Simulation summary

gaseous Ir(OH)3F3
functional: r2SCAN-D4//ωB97X-D3(BJ)
remark: strong spin-orbit coupling is left out
spin-state splitting ΔE_DQ = E(doublet) − E(quartet): 41.4 kJ mol⁻¹

gaseous Ru(CH3CH2O)F4
functional: ωB97M-V//ωB97X-D3(BJ)
spin-state splitting ΔE_DQ = E(doublet) − E(quartet): 32.6 kJ mol⁻¹